LiCuAsO4 (Imma)
functional: r2SCAN
theoretical density: 5.00 g/cm³
energy relative to competing phases: 43 meV per atom
cohesive energy Ec: 4.23 eV per atom

NbFeB (P-62m, #189)
functional: r2SCAN
theoretical density: 7.94 g/cm³
energy relative to competing phases: 62 meV per atom
cohesive energy Ec: 6.27 eV per atom
density of states at the Fermi level: 0.40 per eV per atom

BaNi3V2O8(OH)2 (R-3m, #166)
functional: r2SCAN
theoretical density: 4.64 g/cm³
energy relative to competing phases: -21 meV per atom
cohesive energy Ec: 5.29 eV per atom

CaY3H5 (P4/nmm, #129)
functional: PBE
theoretical density: 3.50 g/cm³
energy relative to competing phases: 24 meV per atom
cohesive energy Ec: 3.44 eV per atom
density of states at the Fermi level: 0.43 per eV per atom

NiF3 (R-3)
functional: r²SCAN+U
theoretical density: 4.49 g/cm³
energy relative to competing phases: -97 meV per atom

KNaTeO3·3H2O (P31c, #159)
functional: r²SCAN+rVV10
theoretical density: 3.06 g/cm³
energy relative to competing phases: -18 meV per atom
cohesive energy Ec: 3.71 eV per atom

ZrTiF6 (Fm-3m, #225)
functional: r2SCAN
theoretical density: 3.03 g/cm³
cohesive energy Ec: 5.66 eV per atom

Rb5Ni4O9 (Imm2, #44)
functional: r2SCAN
theoretical density: 3.65 g/cm³
energy relative to competing phases: 66 meV per atom
cohesive energy Ec: 3.90 eV per atom

CaNi3Mn4O12 (R3, #146)
functional: r2SCAN
theoretical density: 5.32 g/cm³
energy relative to competing phases: 35 meV per atom
cohesive energy Ec: 5.09 eV per atom

NaNbV2O8 (Pnma, #62)
functional: r²SCAN+rVV10
theoretical density: 3.30 g/cm³
energy relative to competing phases: 41 meV per atom
cohesive energy Ec: 5.99 eV per atom

MgNiO2 (P4/mmm, #123)
functional: r²SCAN+rVV10
theoretical density: 5.29 g/cm³
energy relative to competing phases: -5 meV per atom
cohesive energy Ec: 5.25 eV per atom

TiV3C4 (Pm-3m)
functional: r2SCAN
theoretical density: 5.62 g/cm³
energy relative to competing phases: 65 meV per atom
cohesive energy Ec: 6.78 eV per atom
density of states at the Fermi level: 0.49 per eV per atom

Rb2MoBr4 (P4/mmm, #123)
functional: r²SCAN+U
theoretical density: 3.56 g/cm³
energy relative to competing phases: 53 meV per atom

KSnAs (P63mc, #186)
functional: r2SCAN
theoretical density: 4.07 g/cm³
energy relative to competing phases: -39 meV per atom
cohesive energy Ec: 2.83 eV per atom

Nb2IrB2 (Cmmm), no spin
functional: PBE
theoretical density: 10.99 g/cm³
cohesive energy Ec: 7.46 eV per atom
density of states at the Fermi level: 0.47 per eV per atom

GaAsO4 (P-421m, #113)
functional: r²SCAN+rVV10
theoretical density: 6.14 g/cm³
cohesive energy Ec: 4.60 eV per atom
expt.: GaAsO4 (hexagonal, P3121): density = 4.2 g/cm³